Compound & Symmetry & Case & Theory & Remark & Result \\
\hline
RuCo3La2Ge4 & P-4m2, tetragonal & neutral vacant Co site (site 2 of 3), periodic cell with 30 atoms & GGA-PBEsol & doubtful & net spin moment of the cell 0.972 μB \\
H2FePO5 & C2/c, monoclinic & N replacing O (next to 2 H), doped with 3.33% nitrogen & GGA-PBEsol & not the ground state; doubtful: the cell isn't fully relaxed & net spin moment of the cell 29 μB; largest spin moment on one atom 3.902 μB \\